DFT results

With r²SCAN+D3, we obtain for hcp dysprosium (remark: 4f moments left out) a spin contribution to the Dy magnetic moment of 0.34 μB. In the lab, it shows an ordered moment of 9.5 μB (for Dy, same in ferromagnetic and helical states, neutron diffraction).